r2SCAN meta-GGA gives LiMgNi$_{4}$Ge$_{2}$ [P4/mmm] a V/N of 12 Å^3/atom. HSEsol gives BaCuScSe3 [Cmcm] a V/N of 23 Å^3/atom. r2SCAN+D4 predicts that Zr2NbI6 [P-1] has a V/N of 34 Å^3/atom. r2SCAN+rVV10 gives W$_{3}$Se$_{2}$Br$_{12}$ [C2/m] a V/N of 29 Å^3/atom.